Calculated properties

thermal ALD of tungsten on W(110) with W(CO)6 as the precursor, followed by O2 and then H2, doses: 10 Pa for 2 s then 100 Pa for 10 s then 100 Pa for 10 s, with 5 s purges
functional: a mean-field microkinetic model on RPBE//rev-vdW-DF2 (worse than guessing on published processes)
remark: this model missed its lab check; the model has no sink for the precursor's carbon, so any that stays limits growth; saturation is unsure, as dense layers rebuild the surface; no growth of W, with solid W17O47 favoured; that may be false, as this functional puts deposition too far uphill
net growth per cycle (GPC) of W at 200 °C: 0.00 atoms/nm²
net growth per cycle (GPC) of W at 300 °C: 0.00 atoms/nm²
net growth per cycle (GPC) of W at 400 °C: 0.00 atoms/nm²